Calculated properties

When CdGeO3 ilmenite in R-3 is calculated with HSE, the calculated direct band gap is 3.49 eV and the calculated band gap with SOC is 3.33 eV. When 2H-silicon carbide in P63mc is calculated with G0W0 with the Wannier-Mott model (from r2SCAN) (remark: estimated for the indirect exciton, with the direct one at 5.34 eV, and with the binding by the Wannier-Mott model), the calculated optical energy gap from BSE on top of G0W0 is 3.45 eV. Measurements on it find a band gap of 3.3 eV (2H). We ran r²SCAN on K2ZrO3 in Pnma and found that its magnetization M is 0.0 μB/atom. When a (321) slab of A15 Mo3Pt in Pm-3n is calculated with r²SCAN, the work function is 4.3 eV.